Calculated properties

Task: estimate the HSE06 + Boltzmann transport with a constant relaxation time result for LaPt5 (P6/mmm) (r2SCAN structure) (remark: the same calculation in r2SCAN missed its lab check on Hall coefficients for a constant mean free path; so anisotropic that a polycrystal's value can lie far from the mean).
Answer: ordinary Hall coefficient for B ∥ a and ωcτ ≪ 1 at 295 K (RH < 0 for electrons) 0.146 ×10⁻¹⁰ m³/C, low-field ordinary Hall coefficient RH at 295 K for B ∥ c 3.22 ×10⁻¹⁰ m³/C and ordinary Hall coefficient R0 in the weak-field limit at 295 K, averaged over directions (negative for electron-like carriers) 1.17 ×10⁻¹⁰ m³/C